Simulation summary

At the PBEsol + transition-state theory with r2SCAN vibrations level, Si_ad on Si-terminated C49-ZrSi₂(130) (ideal surface with the energetically preferred termination) (remark: the same calculation in r2SCAN missed its lab check on pure metals' adatoms; a lower path may exist; this ideal face wouldn't be stable in equilibrium) shows a log10 of the defect's own diffusion coefficient in cm²/s at 300 °C (along [001]) of -8.0.